When Al on a Si site at the Si-terminated NiSi$_{2}$(111)/O-terminated α-quartz SiO$_{2}$(0001) coincidence interface (most stable site, one solute atom per 0.88 nm², matched at 7:4 surface cells, rotated by 19.1°, SiO2 strained by 2.4% and 2.4%) is calculated with r2SCAN meta-GGA (remark: an idealized interface, with no sites tried inside the SiO2; the partner has distorted), the shortest Al-O distance from the solute is 1.71 Å, the Bader charge of the Al solute is 2.39 e, the Hirshfeld magnetic moment of the Al solute is 0.00 μB and the Voronoi volume of the Al solute is 13.8 Å³.